First-principles data

CaAl3(BO3)4 in No. 155 / DFT-r2SCAN / mean Bader atomic volume of calcium: 11.4 Å³ / mean Bader atomic volume of aluminum: 3.2 Å³ / mean Bader atomic volume of boron: 1.4 Å³ / mean Bader atomic volume of oxygen: 13.0 Å³
K2AgAuF6 in No. 139 / DFT-r2SCAN / ΔH_f: -1.94 eV atom⁻¹
Zr3Fe2Ir in No. 123 / DFT-r2SCAN / Zr 4d partial density of states at the Fermi level per eV per Zr atom: 0.39 / Fe 3d partial density of states at the Fermi level per eV per Fe atom: 0.72 / Ir 5d partial density of states at the Fermi level per eV per Ir atom: 0.45
TaNi6Sn in No. 123 / DFT-r2SCAN / unscreened Drude plasma frequency ħω_p: 2.49 eV / smallest eigenvalue of the unscreened plasma frequency tensor: 2.25 eV / lowest plasmon energy: 16.84 eV / localized surface plasmon resonance quality factor −ε_1/ε_2 at 633 nm: 0.13 / solar absorptance at zero transmittance: 38 % / visible transmittance T_vis at a film thickness of 10 nm: 18 %
Na2Sb2(C2O4)F6 in C2/c / DFT-r2SCAN / electron effective mass for density of states calculations: 7.8 m0 / 300 K effective density of conduction-band states N_C: 5.4e+20 per cm³ / energy offset of the second conduction band from the first: 0.00 eV / hole effective mass: 3.6 m0 / density of states effective mass of holes: 5.5 m0 / hole effective density of states (Nv) at 300 K: 3.2e+20 per cm³
ilmenite-type sodium bismuthate(V) / DFT-r2SCAN / linear pressure coefficient of E_g: 34.9 meV/GPa / calculated change in band gap per unit volumetric strain: -2.10 eV / calculated volume deformation potential of the minimum direct band gap: -2.50 eV / hydrostatic bulk modulus: 60.1 GPa
Cr2Rh9Pd in No. 123 / r2SCAN + SOC / magnetic anisotropy energy density: 0.32 MJ/m³ / MAE: 0.16 meV per magnetic atom / magnetic polarization J (spin only): 0.16 T
Sr3Mg3Ag2 in No. 62 / DFT-r2SCAN / ΔH_f: -0.16 eV atom⁻¹